Computed values

Formula & Symmetry & Theory & Remark & Result & measured \\
\hline
In2Se3-tet/tin disulfide van der Waals heterostructure & - & HSE06 with r2SCAN's spin-orbit shift & - & calculated bandgap of SnS$_2$ 2.46 eV; calculated bandgap of In$_2$Se$_3$-tet 1.50 eV & - \\
orthorhombic yttrium fluoride (010)/cubic indium arsenide (110) junction & - & r2SCAN+rVV10 with HSE06 band edges & - & ΔE$_v$ (YF$_3$ relative to InAs) -5.89 eV; ΔE$_c$ (YF$_3$ relative to InAs) 4.13 eV & - \\
rhombohedral Sb$_2$O$_3$ & R$\bar{3}$c & G0W0 with spin-orbit coupling & - & calculated electronic band gap 4.31 eV & Sb2O3 (senarmontite, Fd-3m): band gap 4.2 eV \\
film of body-centered tetragonal indium(101) on tetragonal copper aluminum disulfide (101) & - & r2SCAN+rVV10 & this method failed a lab check: work of separation & work per unit area to separate the interface into two free surfaces 0.640 J/m^2 & - \\
Er3Si5 on GaP(001) & - & r2SCAN with HSE06 band edges & this method failed a lab check: a barrier's change between two contacts on one III–V crystal; this method failed a lab check: a barrier's change between two nitrides or other such compounds on Si or Ge; 4f levels left out & n-type barrier height 0.701 eV; p-type barrier height 1.53 eV & - \\
tetragonal molybdenum disilicide (001) contact to cubic scandium fluoride (110) & - & r2SCAN+rVV10 with HSE06 band edges & this method failed a lab check: a barrier's change between two metals on one substrate & n-type barrier height 2.06 eV; p-type barrier height 6.74 eV & - \\
trigonal BaMg$_2$P$_2$(0001)/trigonal selenium(10$\bar{1}$0) junction & - & r2SCAN+rVV10 with HSE06 band edges & - & ΔE$_v$ (BaMg$_2$P$_2$ relative to Se) 0.163 eV; ΔE$_c$ (BaMg$_2$P$_2$ relative to Se) 0.345 eV & - \\
cubic barium stannate (100)/cubic barium zirconate (110) junction, coincidence cell 3 & - & r2SCAN+rVV10 with HSE06 band edges & - & ΔE$_v$ (BaSnO$_3$ relative to BaZrO$_3$) -0.241 eV; ΔE$_c$ (BaSnO$_3$ relative to BaZrO$_3$) -2.34 eV & - \\
ZnCdSe (Zn fraction 0.5)/Zn$_{0.375}$Mg$_{0.625}$Se$_{0.875}$Te$_{0.125}$ heterostructure on InP(001) & - & HSE06 + spin-orbit coupling & - & ΔE$_c$ (Zn$_{0.375}$Mg$_{0.625}$Se$_{0.875}$Te$_{0.125}$ relative to Zn$_{0.5}$Cd$_{0.5}$Se) 0.700 eV; ΔE$_v$ (Zn$_{0.5}$Cd$_{0.5}$Se relative to Zn$_{0.375}$Mg$_{0.625}$Se$_{0.875}$Te$_{0.125}$) 0.123 eV; calculated bandgap of Zn$_{0.5}$Cd$_{0.5}$Se 1.75 eV; calculated bandgap of Zn$_{0.375}$Mg$_{0.625}$Se$_{0.875}$Te$_{0.125}$ 2.57 eV & - \\
film of trigonal neodymium oxysulfide (01$\bar{1}$1) on tetragonal tin monoxide (001) & - & r2SCAN+rVV10 & - & work per unit area to separate the interface into two free surfaces 0.444 J/m^2; minimum interfacial distance 3.25 angstrom; potential step due to the interface dipole 0.136 eV & - \\
film of ε-GaSe(0001) on orthorhombic bismuth oxysulfide (110) & - & r2SCAN+rVV10 & - & work per unit area to separate the interface into two free surfaces 0.272 J/m^2; minimum interfacial distance 3.46 angstrom; potential step due to the interface dipole -0.0287 eV & - \\
Sc$_3$Si$_5$ on top of aluminum antimonide (110) & - & r2SCAN with HSE06 band edges & this method failed a lab check: a barrier's change between two contacts on one III–V crystal; this method failed a lab check: a barrier's change between two nitrides or other such compounds on Si or Ge & n-type barrier height 0.737 eV; p-type barrier height 0.835 eV & - \\